With rev-vdW-DF2//r²SCAN+rVV10, we obtain for the reaction O-H* + Mn(EtCp)2 → O-Mn(EtCp)* + EtCpH (Mn(EtCp)2 = bis(ethylcyclopentadienyl)manganese) on amorphous SiO₂ surface bearing 4.1 OH groups per nm² (1.45 nm² supercell) (remark: not checked against measurements; one patch of a glass that a learned potential made; the slab has a lower form) a ΔE_des (gaseous product) of 1.23 eV.
Calculations on the reaction N-H* + MoCl5 → N-MoCl4* + HCl on Si(100)-(2×1), with one NH2 and one H on each dimer, and every NH2 on the same side of the row (1.18 nm² cell) with HSE06-D3(BJ)//r²SCAN+rVV10 (remark: not checked against measurements; its electronic state is in doubt; other bonds change too; the adsorbed by-product has given its proton to another atom) yield a ΔE_des (gaseous product) of 1.54 eV.